Compound	System	Method	Remark	Ionization energy [eV]
As₄Se₃S₃	2D slab	PBE	doubtful	5.3
Sn3S2Se4	sheet	PBEsol	doubtful	6.2
indium(I) iodide (InI)	2D slab, -1.6% in-plane biaxial strain	PBE	-	4.6
GeBiSbTe₄	2D slab	PBE	-	5.1